compound; space group; case; experiment; theory; result
Ba2Si5N8; Pmn21, orthorhombic; gap: HSE06, wavelength: 589, thickness: 500; -; r²SCAN with independent particles and HSE06's gap; "variation of the optical absorption onset with polarisation 0.08 eV; optical absorption coefficient α at 589 nm 0.00 per μm; maximum theoretical power conversion efficiency (PCE) of a solar absorber layer 500 nm thick 0.0 %; electronic contribution to the relative permittivity at the independent-particle level 4.37; V_d 35.0"
HgGeSb2; I-42d, tetragonal; -; -; HSE06+D3; calculated E_g 0.00 eV
Na6MnTe4; P63mc, hexagonal; -; -; HSE06; calculated direct band gap 2.60 eV
BiMg2O4; P2221; -; -; r2SCAN; magnetic moment 0.00 μ_B/atom
SrCu2GeSe4; Ama2, orthorhombic; -; -; r2SCAN; E_form of the lowest-energy stoichiometric antisite pair 1.70 eV
Ba4Ag2O; P21/m, monoclinic; -; -; r2SCAN; formation energy -0.91 eV atom⁻¹
HfTa2C2; Immm, orthorhombic; H interstitial defect; -; r2SCAN; "binding energy of a single interstitial H atom 0.30 eV; change in cell volume induced by one extra hydrogen atom 0.1 Å^3; H-induced change in net cell magnetic moment (one atom added) 0.00 μ_B"
Ca2Au4Zn3; Cmcm; (001) surface; -; r2SCAN; adsorption energy of the undissociated H2 molecule with the r²SCAN meta-GGA -0.08 eV
Ga2S3; C2/c; -; "Ga2S3 (Cc): cohesive energy = 3.92 eV per atom (heats of formation); Ga2S3 (β): density = 3.63 g/cm³ (300 K)"; r2SCAN; "ρ_calc 4.04 g/cc; formation energy with respect to competing phases 569 meV per atom; E_coh per atom 3.13 eV atom⁻¹"
Ti2TcRh; Fm-3m; neutral Ti vacancy, Ti-rich; -; r2SCAN; formation energy 3.61 eV
NaSrYWO6; P21, monoclinic; (1 1 0) surface; -; r2SCAN; γ_surf 1.10 J m-2
MgPd2In3; Cmcm; (111) surface; -; r2SCAN; work function Φ 3.69 eV
In2AsP; P-4m2, tetragonal; -; -; r2SCAN; calculated E_g 0.53 eV
KRe2O4F7; P2/c; -; -; r²SCAN+rVV10; magnetic moment 0.00 μ_B/atom
ilmenite magnesium metastannate; -; -; MgSnO3 (phase not stated): optical gap = 3.38 eV (film, direct allowed, spray-deposited from 1:1 Mg:Sn solution, annealed at 500 C, Tauc plot); HSE06; "calculated direct band gap 4.73 eV; calculated band-gap energy (incl. SOC) 4.51 eV"
Sr24AlIr7O48; P1, triclinic; -; -; r2SCAN; "ρ_calc 6.26 g/cc; formation energy with respect to competing phases 28 meV per atom; E_coh per atom 5.24 eV atom⁻¹; DOS at the Fermi level 0.37 per eV per atom"
ZrTa3C4; I4/mmm, tetragonal; (1 0 0) surface, slab: large; -; r2SCAN; adsorption energy E_ads of H at the r2SCAN level 0.01 eV
MgV4Ru5; P4/mmm, tetragonal; -; -; r2SCAN; "ρ_calc 8.89 g/cc; formation energy with respect to competing phases 7 meV per atom; E_coh per atom 5.53 eV atom⁻¹; DOS at the Fermi level 0.74 per eV per atom"
Sr5Cu2O8; I4/mmm, tetragonal; (1 0 1) surface; -; RPBE; DFT (RPBE) adsorption energy for H* -1.55 eV
ScNi3B2; Imma, orthorhombic; -; -; r2SCAN; K_0 220 GPa
RuH; Fm-3m; -; -; derived from r²SCAN, and from the RPA on the lowest face (on RPBE's orbitals, with r²SCAN's relaxation); Griffith fracture toughness (RPA) 1.352 MPa √m
Ca16SnSi7O32; P1, triclinic; NSP calculation; -; r2SCAN; atomic volume 12.5 Å3/atom
Be15TiS16; I-43m; -; -; r2SCAN; atomic volume 15.0 Å3/atom
dolomite-type MgCd(CO3)2; R-3, rhombohedral; -; -; PBE0; DFT-PBE0 energy gap E_g 6.55 eV